Computed values

- TiGeO4 [Cmmm], Cr dopant on a Ti site (CrTi): the study of a defect (r2SCAN, against HSE06's band edges) energy of formation of the defect with the Fermi energy at the gap centre, in the growth limit that favours it 0.20 eV
- V16CuGa7C8 [P-6m2], no spin: r2SCAN meta-GGA formation enthalpy -0.55 eV atom⁻¹
- Y4AsS3 [I4/mmm]: r2SCAN meta-GGA mass per unit volume 4.96 g/cc, decomposition energy ΔE_d (compound minus competing phases) -1 meV atom⁻¹, E_coh 5.70 eV atom⁻¹, DOS at the Fermi level 0.41 per eV per atom
- La4Sb3S [P2/c]: r2SCAN meta-GGA V/N 32.9 A^3/atom